Computed values

rhombohedral zinc scandium gallium oxide (ZnScGaO4) in R3m, no. 160 was studied in r²SCAN, where its compression modulus equals 185 GPa. cubic Ir3Cu intermetallic in Pm-3m, no. 221 was studied in r²SCAN, where its compression modulus equals 311 GPa. monoclinic lanthanum bismuth oxide (La3BiO6) in P21/c, no. 14 was studied in r²SCAN, where its compression modulus equals 51 GPa. orthorhombic Cu2MgSiSe2S2 in Pmn21, no. 31 was studied in r²SCAN, where its compression modulus equals 72 GPa. Within DFT-LDA, tetragonal LiBi intermetallic in P4/mmm, no. 123 is found to have a compression modulus of 42 GPa. Within r²SCAN, trigonal barium lutetium molybdenum oxide (Ba3Lu2MoO9) in P-3m1, no. 164 is found to have a compression modulus of 136 GPa. YAgAl2 in R-3m was studied in r²SCAN, where its compression modulus equals 91 GPa. Within r²SCAN, cubic Dy6Mn23 intermetallic in Fm-3m, no. 225 is found to have a compression modulus of 68 GPa. Within r²SCAN, hexagonal nickel palladium germanide (NiPdGe) in P-62m, no. 189 is found to have a compression modulus of 180 GPa. Within r²SCAN+rVV10, monoclinic mercury rhenium oxide (Hg5Re2O10) in P21/c, no. 14 is found to have a compression modulus of 43 GPa. trigonal calcium aluminum germanide (CaAl2Ge2) in P-3m1, no. 164 was studied in r²SCAN, where its compression modulus equals 64 GPa. Within r²SCAN, monoclinic potassium lithium zinc oxide (KLiZn3O4) in Cm, no. 8 is found to have a compression modulus of 93 GPa. monoclinic Ag2MgGeO4 in Pc, no. 7 was studied in r²SCAN+rVV10, where its compression modulus equals 98 GPa. BaCu2S2 in I41/amd was studied in r²SCAN, where its compression modulus equals 42 GPa. Within r²SCAN, rhombohedral Na6Au2Zn intermetallic in R-3m, no. 166 is found to have a compression modulus of 22 GPa. Pr4Co2Sn5 in C2/m was studied in r²SCAN, where its compression modulus equals 66 GPa. tetragonal CeGeSi in I41md, no. 109 was studied in r²SCAN, where its compression modulus equals 68 GPa. HfSnO4 in Cmmm was studied in r²SCAN+U, where its compression modulus equals 216 GPa. Within r²SCAN, CaRuSi2 in P21/m is found to have a compression modulus of 116 GPa. Within r²SCAN, Hf2Al in I4/mcm is found to have a compression modulus of 116 GPa. tetragonal copper zinc silicon selenide in I-42m, no. 121 was studied in r²SCAN, where its compression modulus equals 72 GPa. Within r²SCAN, orthorhombic CaPdP2O7 in Imma, no. 74 is found to have a compression modulus of 80 GPa. Hf2Pd3Zn in P4mm was studied in r²SCAN, where its compression modulus equals 161 GPa. rhombohedral calcium titanium nitride (CaTi3N4) in R-3m, no. 166 was studied in r²SCAN, where its compression modulus equals 238 GPa.